Compound  Symmetry  Theory  Absorption of a small sphere in water (400 to 700 nm) [μm²/μm³]  Absorption of a small sphere in water (700 to 1350 nm) [μm²/μm³]
CsTl2ZrBr8  #10  r²SCAN+rVV10  1.1  11
Li2BaCu2P2  #166  r²SCAN  10  2.7
YRh12B6  R-3m  r²SCAN  14  4.1
Zr2IrPt  #26  r²SCAN  11  5.8